First-principles data

| Crystal | Space group | Theory | Result |
|---|---|---|---|
| Na2TlNpCl6 | R3 | r2SCAN+rVV10 | nearest neighbours (Na–Cl) 2.72 Å; nearest neighbours (Np–Cl) 2.75 Å; nearest neighbours (Tl–Cl) 3.10 Å |
| Cs3Tl2Te4 (cesium thallium telluride) | C2/c, No. 15 | r2SCAN+rVV10 | nearest neighbours (Tl–Te) 2.91 Å; nearest neighbours (Cs–Te) 3.80 Å |
| gamma-chlorpropamide (C10H13ClN2O3S) | - | r2SCAN+rVV10 | nearest neighbours (H–N) 1.02 Å; nearest neighbours (C–H) 1.08 Å; nearest neighbours (C–O) 1.24 Å; nearest neighbours (C–C) 1.39 Å; nearest neighbours (O–S) 1.44 Å; nearest neighbours (C–Cl) 1.73 Å |
| Na3Ni2PdO6 (sodium nickel palladium oxide) | C2/m, No. 12 | r2SCAN+U | nearest neighbours (Ni–O) 2.00 Å; nearest neighbours (Pd–O) 2.02 Å; nearest neighbours (Na–O) 2.32 Å |
| BiAuS2 | P2/c | r2SCAN+rVV10 | nearest neighbours (Au–S) 2.28 Å; nearest neighbours (Bi–S) 2.66 Å |
| K2DyHoO4 (potassium dysprosium holmium oxide) | P2/m, No. 10 | r²SCAN | nearest neighbours (Ho–O) 2.29 Å; nearest neighbours (Dy–O) 2.30 Å; nearest neighbours (K–O) 2.78 Å |
| CaLa9Cr5Ti5O30 | P1, No. 1 | r2SCAN+U | nearest neighbours (Ti–O) 1.90 Å; nearest neighbours (Cr–O) 1.95 Å; nearest neighbours (La–O) 2.35 Å; nearest neighbours (Ca–O) 2.40 Å |
| Sc-Mg-Ag compound Sc4Mg3Ag2 | C2/m, No. 12 | r²SCAN | nearest neighbours (Mg–Ag) 2.81 Å; nearest neighbours (Sc–Ag) 2.97 Å |
| Ba3U4N9 (barium uranium nitride) | R-3m, No. 166 | r²SCAN | nearest neighbours (U–N) 2.18 Å; nearest neighbours (Ba–N) 2.86 Å |
| Pd-Pt-Au compound Pd2PtAu2 | C2/m, No. 12 | r²SCAN | nearest neighbours (Pd–Au) 2.74 Å; nearest neighbours (Pd–Pt) 2.76 Å |
| PbAl2Te4 (lead aluminum telluride) | P4/nbm, No. 125 | r2SCAN+rVV10 | nearest neighbours (Al–Te) 2.63 Å; nearest neighbours (Pb–Te) 3.44 Å |
| V-W compound V5W4 | P-3m1, No. 164 | r²SCAN | nearest neighbours (V–W) 2.63 Å; nearest neighbours (W–W) 2.63 Å; nearest neighbours (V–V) 2.64 Å |
| Fr2RbAmCl6 (francium rubidium americium chloride) | Fm-3m, No. 225 | r2SCAN+rVV10 | nearest neighbours (Am–Cl) 2.69 Å; nearest neighbours (Rb–Cl) 3.05 Å; nearest neighbours (Fr–Cl) 4.06 Å |
| FrPtAtO6 | P312, No. 149 | r²SCAN | nearest neighbours (Pt–O) 1.99 Å; nearest neighbours (At–O) 2.06 Å; nearest neighbours (Fr–O) 3.11 Å |
| Ca3ZnGe5O14 | P321, No. 150 | r²SCAN | nearest neighbours (Ge–O) 1.71 Å; nearest neighbours (Zn–O) 2.09 Å; nearest neighbours (Ca–O) 2.30 Å |
| Zr3GeN2 | P6_3/mmc, No. 194 | r²SCAN | nearest neighbours (Zr–N) 2.28 Å; nearest neighbours (Zr–Ge) 2.86 Å |
| CaNpO2Br | P2_1/m, No. 11 | r²SCAN | nearest neighbours (Np–O) 2.17 Å; nearest neighbours (Ca–O) 2.27 Å; nearest neighbours (Ca–Br) 3.08 Å |
| RbLiTb2S4 (rubidium lithium terbium sulfide) | Cmcm, No. 63 | r²SCAN | nearest neighbours (Li–S) 2.36 Å; nearest neighbours (Tb–S) 2.73 Å; nearest neighbours (Rb–S) 3.26 Å |
| Zr6CoGa2H10 (zirconium cobalt gallium hydride) | P-62c, No. 190 | r²SCAN | nearest neighbours (Co–H) 1.67 Å; nearest neighbours (Zr–H) 2.05 Å; nearest neighbours (Ga–Ga) 2.82 Å |
| Nb-Mn-Ir compound NbMnIr6 | P-6m2, No. 187 | r²SCAN | nearest neighbours (Ir–Ir) 2.69 Å; nearest neighbours (Mn–Ir) 2.70 Å; nearest neighbours (Nb–Ir) 2.73 Å |
| pyrochlore NaSbO3 | - | r²SCAN | nearest neighbours (Sb–O) 1.98 Å; nearest neighbours (Na–O) 2.54 Å |
| HfCrSi (hafnium chromium silicide) | P4/nmm, No. 129 | r²SCAN | nearest neighbours (Cr–Si) 2.55 Å; nearest neighbours (Hf–Si) 2.72 Å |
| ZrRuGe2 (zirconium ruthenium germanide) | Pbam, No. 55 | r²SCAN | nearest neighbours (Ru–Ge) 2.45 Å; nearest neighbours (Ge–Ge) 2.46 Å; nearest neighbours (Zr–Ge) 2.71 Å |
| YIrGe (yttrium iridium germanide) | P4/nmm, No. 129 | r²SCAN | nearest neighbours (Ir–Ge) 2.56 Å; nearest neighbours (Y–Ge) 2.99 Å |